Formula	Theory	Remark	Highest Γ-point phonon frequency [cm⁻¹]
Ru (ruthenium metal)	LDA	without LO-TO splitting	277